Simulation summary

1. CuCoPtNi (Pmmm), under biaxial strain of +0.75% in the (100) plane: GGA-PBEsol (remark: doubtful: it includes the strain energy of another functional's geometry) E_strained − E_unstrained -2.599 meV atom⁻¹
2. Ca2HfZrO6 (P4/mmm): revTPSS electron band mass 0.50 m_0
3. Nb2CSi (R-3m): vdW-DF-cx (remark: doubtful: it includes the strain energy of another functional's geometry) heat of formation -0.50 eV/atom
4. Ga3Al5As8 (P3m1), -1.2% biaxial strain in the (11-20) plane: PBE0@PBE calculated bandgap 2.24 eV